compound	system	functional	remark	binding energy E_b of the silicon 2p3/2 level with respect to the vacuum level of the surface without adsorbates (calibrated to one measured line) [eV]	XPS chemical shift of Si 2p3/2 from the substrate component [eV]
OH-terminated Si(111) (one OH per surface Si atom)	surface Si atom (bonded to 3 Si, and to O of the adsorbate; 2.4 Å below the adsorbate-free surface's top heavy atom) beside reacted MoO2Cl2 (split into Cl2MoO (on O) and O (on Si)), areal coverage of 0.87 per square nanometer	PBEsol ΔSCF on r2SCAN+rVV10 geometries	its lab check passed, but had no case like this; an idealized termination; other products may be lower	104.40	0.65